Calculated properties

With transition-state theory on rev-vdW-DF2//r²SCAN+rVV10 (no better than guessing on published processes), we obtain for the initial uptake of methoxo(methyl)bis(methylcyclopentadienyl)hafnium after the inhibitor acetylacetone (enol) (100 Pa; a layer with a one-molecule gap in each cell wherever it stays) on clean W(110) vs. a-Si$_3$N$_4$, σ(NH$_2$) = 4.3 nm⁻², σ(NH) = 4.3 nm⁻² (10 Pa precursor partial pressure) (remark: this method missed its lab check on sticking probabilities; first steps on ideal surfaces, not a film's selectivity; one patch of a glass that a learned potential made; the limits are for a further step that takes 1 s or no time; the slab has a lower form; this approach missed its lab check on selectivity; uptake on W(110) may be too low) a lower limit of log_10[R$_{uptake}$(W(110))/R$_{uptake}$(Si$_3$N$_4$)] at 150 °C of -7.9, a lower limit of log_10[R$_{uptake}$(W(110))/R$_{uptake}$(Si$_3$N$_4$)] at 250 °C of -8.7, a lower limit of log_10[R$_{uptake}$(W(110))/R$_{uptake}$(Si$_3$N$_4$)] at 350 °C of -9.3, an upper limit of the common logarithm of the uptake rate on W(110) divided by that on Si$_3$N$_4$, 150 °C of 10.3, an upper limit of the common logarithm of the uptake rate on W(110) divided by that on Si$_3$N$_4$, 250 °C of 4.3 and an upper limit of the common logarithm of the uptake rate on W(110) divided by that on Si$_3$N$_4$, 350 °C of 3.9.